Relaxed structures from a DFT study of Co (P63/mmc); in shear on (0001) along [1-100]

They can include metastable forms, forms that only their symmetry keeps from distorting, and reference structures, such as a clean host or a free molecule. Many lattices were held, and may come from another functional.

The crystal (Co, net moment 3.1 μB), relaxed in PBEsol with its shear strain held at 1.4% and its other strains free:
{"group": "C2/m", "cell": {"a": 4.256, "b": 2.458, "c": 3.97, "beta": 90.8}, "sites": [["Co", "4i", 0.1668, 0.5, 0.25]]}

The crystal (Co, net moment 3.1 μB), relaxed in PBEsol with its shear strain held at 3.5% and its other strains free:
{"group": "C2/m", "cell": {"a": 4.253, "b": 2.459, "c": 3.975, "beta": 92.0}, "sites": [["Co", "4i", 0.1675, 0.5, 0.2499]]}

The crystal (Co, net moment 3.1 μB), relaxed in PBEsol with its shear strain held at 7% and its other strains free:
{"group": "C2/m", "cell": {"a": 4.238, "b": 2.466, "c": 3.992, "beta": 93.99}, "sites": [["Co", "4i", 0.1712, 0.5, 0.2494]]}

The crystal (Co, net moment 3.2 μB), relaxed in PBEsol with its shear strain held at 10.5% and its other strains free:
{"group": "C2/m", "cell": {"a": 4.209, "b": 2.484, "c": 4.016, "beta": 95.96}, "sites": [["Co", "4i", 0.1807, 0.5, 0.2471]]}

The crystal (Co, net moment 3.2 μB), relaxed in PBEsol with its shear strain held at 14% and its other strains free:
{"group": "C2/m", "cell": {"a": 4.165, "b": 2.521, "c": 4.03, "beta": 97.92}, "sites": [["Co", "4i", 0.1976, 0.5, 0.2455]]}

The crystal (Co, net moment 3.2 μB), relaxed in PBEsol with its shear strain held at 8.75% and its other strains free:
{"group": "C2/m", "cell": {"a": 4.226, "b": 2.473, "c": 4.003, "beta": 94.98}, "sites": [["Co", "4i", 0.1748, 0.5, 0.2484]]}

The crystal (Co, net moment 3.2 μB), relaxed in PBEsol with its shear strain held at 9.35% and its other strains free:
{"group": "C2/m", "cell": {"a": 4.221, "b": 2.477, "c": 4.007, "beta": 95.31}, "sites": [["Co", "4i", 0.1767, 0.5, 0.248]]}

The crystal (Co, net moment 3.5 μB), relaxed in r2SCAN with its shear strain held at 1.4% and its other strains free:
{"group": "C2/m", "cell": {"a": 4.275, "b": 2.47, "c": 4.016, "beta": 90.8}, "sites": [["Co", "4i", 0.167, 0.5, 0.25]]}

The crystal (Co, net moment 3.5 μB), relaxed in r2SCAN with its shear strain held at 3.5% and its other strains free:
{"group": "C2/m", "cell": {"a": 4.266, "b": 2.477, "c": 4.041, "beta": 91.99}, "sites": [["Co", "4i", 0.1724, 0.5, 0.2429]]}

The crystal (Co, net moment 3.5 μB), relaxed in r2SCAN with its shear strain held at 7% and its other strains free:
{"group": "C2/m", "cell": {"a": 4.251, "b": 2.488, "c": 4.053, "beta": 93.98}, "sites": [["Co", "4i", 0.1791, 0.5, 0.2426]]}

The crystal (Co, net moment 3.5 μB), relaxed in r2SCAN with its shear strain held at 2.45% and its other strains free:
{"group": "C2/m", "cell": {"a": 4.27, "b": 2.474, "c": 4.039, "beta": 91.4}, "sites": [["Co", "4i", 0.1706, 0.5, 0.243]]}

The crystal (Co, net moment 3.5 μB), relaxed in r2SCAN with its shear strain held at 5.25% and its other strains free:
{"group": "C2/m", "cell": {"a": 4.259, "b": 2.482, "c": 4.046, "beta": 92.99}, "sites": [["Co", "4i", 0.1756, 0.5, 0.2428]]}

The crystal (Co, net moment 3.5 μB), relaxed in r2SCAN with its shear strain held at 6.12% and its other strains free:
{"group": "C2/m", "cell": {"a": 4.255, "b": 2.485, "c": 4.049, "beta": 93.48}, "sites": [["Co", "4i", 0.1773, 0.5, 0.2427]]}

The crystal (Co, net moment 3.5 μB), relaxed in r2SCAN with its shear strain held at 7.88% and its other strains free:
{"group": "C2/m", "cell": {"a": 4.246, "b": 2.492, "c": 4.057, "beta": 94.47}, "sites": [["Co", "4i", 0.1811, 0.5, 0.2426]]}

The crystal (Co, net moment 3.5 μB), relaxed in r2SCAN with its shear strain held at 9.63% and its other strains free:
{"group": "C2/m", "cell": {"a": 4.232, "b": 2.504, "c": 4.063, "beta": 95.46}, "sites": [["Co", "4i", 0.1862, 0.5, 0.2427]]}

The crystal (Co, net moment 3.5 μB), relaxed in r2SCAN with its shear strain held at 9.19% and its other strains free:
{"group": "C2/m", "cell": {"a": 4.237, "b": 2.499, "c": 4.063, "beta": 95.21}, "sites": [["Co", "4i", 0.1845, 0.5, 0.2426]]}

The crystal (Co, net moment 3.5 μB), relaxed in r2SCAN with its shear strain held at 8.75% and its other strains free:
{"group": "C2/m", "cell": {"a": 4.24, "b": 2.497, "c": 4.06, "beta": 94.96}, "sites": [["Co", "4i", 0.1834, 0.5, 0.2426]]}

The crystal (Co, net moment 3.3 μB), relaxed in RPBE with its shear strain held at 1.4% and its other strains free:
{"group": "C2/m", "cell": {"a": 4.358, "b": 2.517, "c": 4.072, "beta": 90.8}, "sites": [["Co", "4i", 0.1668, 0.5, 0.25]]}

The crystal (Co, net moment 3.3 μB), relaxed in RPBE with its shear strain held at 3.5% and its other strains free:
{"group": "C2/m", "cell": {"a": 4.353, "b": 2.519, "c": 4.077, "beta": 92.0}, "sites": [["Co", "4i", 0.1678, 0.5, 0.2499]]}

The crystal (Co, net moment 3.3 μB), relaxed in RPBE with its shear strain held at 7% and its other strains free:
{"group": "C2/m", "cell": {"a": 4.334, "b": 2.53, "c": 4.095, "beta": 93.99}, "sites": [["Co", "4i", 0.173, 0.5, 0.2484]]}

The crystal (Co, net moment 3.3 μB), relaxed in RPBE with its shear strain held at 10.5% and its other strains free:
{"group": "C2/m", "cell": {"a": 4.298, "b": 2.556, "c": 4.114, "beta": 95.96}, "sites": [["Co", "4i", 0.1854, 0.5, 0.7456]]}

The crystal (Co, net moment 3.3 μB), relaxed in RPBE with its shear strain held at 5.25% and its other strains free:
{"group": "C2/m", "cell": {"a": 4.346, "b": 2.522, "c": 4.085, "beta": 93.0}, "sites": [["Co", "4i", 0.1695, 0.5, 0.7495]]}

The crystal (Co, net moment 3.3 μB), relaxed in RPBE with its shear strain held at 6.12% and its other strains free:
{"group": "C2/m", "cell": {"a": 4.341, "b": 2.525, "c": 4.089, "beta": 93.49}, "sites": [["Co", "4i", 0.171, 0.5, 0.749]]}

The crystal (Co, net moment 3.3 μB), relaxed in RPBE with its shear strain held at 9.63% and its other strains free:
{"group": "C2/m", "cell": {"a": 4.308, "b": 2.548, "c": 4.11, "beta": 95.47}, "sites": [["Co", "4i", 0.1818, 0.5, 0.7462]]}

The crystal (Co, net moment 3.3 μB), relaxed in RPBE with its shear strain held at 8.75% and its other strains free:
{"group": "C2/m", "cell": {"a": 4.316, "b": 2.541, "c": 4.105, "beta": 94.98}, "sites": [["Co", "4i", 0.1788, 0.5, 0.2468]]}
